Computed values

| Crystal | Symmetry | Case | lab value | Method | Remark | Result |
|---|---|---|---|---|---|---|
| Pb2CaO5 | C2/c | - | - | v2-sregTM | doubtful | hole effective mass mh* harmonically averaged over directions 1.518 m0 |
| NbTaS4 | P-3m1 | +1% (0001) biaxial strain | - | HSE06+D3(BJ) | - | computed VBM–CBM gap 0.0 eV |
| Fe3Ge | Pm-3n | - | - | MACE-MPA-0 (machine-learned potential) | - | enthalpy of formation -0.1 eV per atom |
| HgSrS2O8 | R-3 | - | - | SevenNet-l3i5 (machine-learned potential) | - | enthalpy of formation -1.6 eV per atom |
| GaPd8Mn2 | C2/m | - | - | BEEF-vdW | not the ground state | density of states N(E) averaged over approximately EF ± 0.4 eV 0.607 states/eV per atom; DOS spin polarization near EF 2.28 %; largest atomic spin magnetic moment 3.899 μ_B |
| RuPt | P4/mmm | +2.25% shear strain between [001] and [100] | - | PET-OMAD-S (machine-learned potential) | - | lowest zone-center optical phonon frequency (negative if imaginary) 157.8 cm-1 |
| Cu7Ti5 | P-3m1 | - | - | EAM (force field) | - | average volume per atom 14 Å³ per atom |
| Pd3Cr | I4/mmm | -0.8% (001) biaxial strain | - | PBEsol+DMFT | - | computed VBM–CBM gap 0.0 eV |
| BiSnCaBaO6 | F-43m | pressurized to 6 GPa | - | MACE-MPA-0 (machine-learned potential) | - | average volume per atom 15 Å³ per atom |
| Al5Co2Mn | I4/mmm | - | - | WC | - | density of states N(E) averaged over approximately EF ± 0.2 eV 0.417 states/eV per atom; DOS spin polarization near EF 36.70 %; largest atomic spin magnetic moment 2.150 μ_B |
| Ti5Mo4 | P-3m1 | -2.4% biaxial strain in the (10-10) plane | - | r2SCAN | doubtful | E(ε) − E(0) 14.17 meV atom⁻¹ |
| PbZrO3 | Amm2 | +1.5% shear strain between [100] and [010] | - | mBJ | - | conduction-band effective mass 0.41 m0 |
| LaBaS2H | P4/nmm | in the unit cell of BaLaS2F | - | HSE06 | - | computed VBM–CBM gap 0.9 eV |
| Co2PtSnGe | Amm2 | at 6 GPa | - | r2SCAN | - | magnetization M 0.0 μB per atom |
| Fe | Fm-3m | parallel (FM) spin order | Fe (phase not stated): band gap = 0 eV (a metal, no gap) | PBEsol | - | computed VBM–CBM gap 0.0 eV |
| Fe2Co3Ge | P-3m1 | - | - | MACE-MPA-0 (machine-learned potential) | - | enthalpy of formation -0.1 eV per atom |
| PtBaO3 | P63/mmc | - | - | TPSS | doubtful | hole effective mass mh* harmonically averaged over directions 2.045 m0 |
| TiWS2Se2 | P-6m2 | (0001) plane strained biaxially by +2.4%, remaining dimensions unchanged | - | r2SCAN+D3(BJ) | doubtful: the average over energy may be far from the value at the Fermi level itself, and can even change the other way | density of states N(E) averaged over approximately EF ± 0.2 eV 0.499 states/eV per atom |
| Sn3VSe8 | P-3m1 | - | - | LDA | doubtful: it includes the strain energy of another functional's geometry | enthalpy of formation -0.4 eV per atom |
| Zr3Se | Cmcm | ε_[010] = +1.5%, uniaxial | - | PBEsol | - | average volume per atom 20 Å³ per atom |
| Ag2P2O7 | C2/m | - | - | r2SCAN | - | average volume per atom 13 Å³ per atom |
| Hg5Se4Te | P3m1 | -0.5% uniaxial strain along [0001] | - | BEEF-vdW | - | average volume per atom 33 Å³ per atom |
| Ni2Se | Cmcm | - | - | r2SCAN+rVV10 | - | average volume per atom 15 Å³ per atom |
| K2PdCd2Cl8 | C2/m | - | - | PET-OMat-S (machine-learned potential) | - | average volume per atom 28 Å³ per atom |
| Ti5Se6Te4 | P-3m1 | - | - | HSE06 | - | density of states N(E) averaged over approximately EF ± 0.4 eV 0.285 states/eV per atom |
| PdPtSi2 | Fm-3m | - | - | AM05 | - | density of states N(E) averaged over approximately EF ± 0.2 eV 0.307 states/eV per atom; mean Fermi speed 9.365 10⁵ m/s |
| Al4Ga2As5P | P3m1 | - | - | PBEsol | - | enthalpy of formation -0.4 eV per atom |
| Y4Au3Sb | I4/mmm | - | - | LDA | - | density of states N(E) averaged over approximately EF ± 0.2 eV 0.850 states/eV per atom |
| SnNi2La2SiAs2 | P4mm | - | - | r2SCAN | - | lattice parameter a 4.208 Å; lattice parameter c 9.797 Å; density 6.622 g cm⁻³; ⟨dNN⟩ 2.575 Å; shortest Sn–neighbor distance in the first coordination shell 2.507 Å; first-shell Sn bond distance (max.) 2.637 Å |
| WRb4O5 | I4 | - | - | DD-PBE0 | - | computed VBM–CBM gap 6.0 eV |
| SnGaKS4 | I-4 | - | - | PBEsol+D3(BJ) | - | compression modulus 22 GPa |
| C2H7ClN4O4Te | P-1 | - | - | r2SCAN+D3(BJ) | - | conduction-band effective mass 3.46 m0 |